DFT results

We ran r2SCAN meta-GGA on Ba2Zn2F9 (Pnma) and found that its per-atom electron population of the occupied Ba(5p) states is 6.0, its occupied Ba 5p band center relative to the Fermi level is -9.19 eV, its per-atom electron population of the occupied Zn(3d) states is 9.8, its occupied Zn 3d band center relative to the Fermi level is -4.05 eV, its per-atom electron population of the occupied F(2p) states is 5.8 and its occupied F 2p band center relative to the Fermi level is -2.18 eV.
When Cs3RbAu2Sb2 (Pm) is calculated with r²SCAN+rVV10, the per-atom electron population of the occupied Sb(5s) states is 1.7, the VBM-referenced center of mass of the occupied Sb 5s partial DOS is -8.46 eV, the per-atom electron population of the occupied Sb(5p) states is 4.4 and the VBM-referenced center of mass of the occupied Sb 5p partial DOS is -1.42 eV.
We ran r2SCAN meta-GGA on SrPdGe$_2$Si (I4mm, tetragonal) and found that its per-atom electron population of the occupied Pd(4d) states is 9.3, its occupied Pd 4d band center relative to the Fermi level is -3.89 eV, its per-atom electron population of the occupied Ge(4s) states is 1.6, its occupied Ge 4s band center relative to the Fermi level is -8.27 eV, its per-atom electron population of the occupied Ge(4p) states is 2.8 and its occupied Ge 4p band center relative to the Fermi level is -3.39 eV.
We ran r²SCAN+U+rVV10 on MnNbOF5·4H2O (P21) and found that its per-atom electron population of the occupied H(1s) states is 0.3, its VBM-referenced center of mass of the occupied H 1s partial DOS is -8.19 eV, its per-atom electron population of the occupied F(2p) states is 5.6 and its VBM-referenced center of mass of the occupied F 2p partial DOS is -4.97 eV.